Computed values

AM05 run on Au2InSn [No. 187], (1,1) superlattice finished: calculated band gap = 0.0 eV